r²SCAN gives a neutral Zr-on-Y antisite defect (site 2 of 3) in Sb6 Y5 Zr1 (space group C2/m) (36-atom cell, μ_i = μ_i(pure element)) a formation energy E_f of 1.64 eV. optB88-vdW gives Cu6 Pt1(10-11) surface (space group R-3m) (thickness t = 10.4 Å) a work function φ of 4.76 eV. HSE06 gives C substituting for B (9-fold site) in Fe3B4 (space group Immm) (1 in 20) an average DOS within approximately ±0.4 eV of the Fermi level of 0.212 states/eV per atom, an electron spin polarization in an energy window around E_F of -42.50 %, a total magnetization of the cell of 45.83 Bohr magnetons and a largest atomic spin magnetic moment of 3.338 Bohr magnetons. r²SCAN gives a Mg-on-Ni substitution in nickel tantalate (space group P4_2/mnm) (substituted fraction x = 1/4) a ΔE_sub of -3.96 eV. r²SCAN gives Ag2 In1 Sr2(100) surface (space group C2/c) (thickness t = 15.4 Å) a work function φ of 2.40 eV. r²SCAN+D3(BJ)-ATM predicts that S1 Se2 Sr3 (space group P-3m1) has a hole effective mass (harmonic mean over directions) of 0.528 m_e. r²SCAN-L gives SrAl5Ga (space group P4mm) (remark: doubtful: it includes the strain energy of another functional's geometry) an E_form of -0.16 eV atom⁻¹. r²SCAN gives a neutral vacant W site in O12 Sr1 W4 (space group Im-3m) (34-atom cell, μ_i = μ_i(pure element)) a formation energy E_f of 13.27 eV. PBEsol gives Ni2 Si4 Zr3 (space group C2/m) a Θ_D (elastic) of 520.9 K. AM05 gives Mo5 Nb1 Ti2 (space group I4/mmm) an average DOS within approximately ±0.4 eV of the Fermi level of 1.015 states/eV per atom. r²SCAN gives Ge substituting for Al (site 1 of 4) in Mg3LaAl8 (space group P3m1) (4.17% Ge) (remark: doubtful: differences from other cells or methods may come from unequal k-meshes, smearings or other settings) an a of 5.538 Å, a unit cell dimension c of 8.814 Å and a mean distance between the dopant and its 6 nearest neighbours of 2.705 Å. PBEsol+SOC gives a neutral Ga vacancy (2-fold site) in CrGa3 (space group P42/mnm) (32-atom cell) (remark: doubtful: the moment doesn't fit the electron count, so bands are partly filled on this k-mesh) a total magnetization of the cell of 1.148 Bohr magnetons, a largest atomic spin magnetic moment of 0.518 Bohr magnetons and a highest atom-resolved orbital moment m_L in absolute value of 0.006 Bohr magnetons.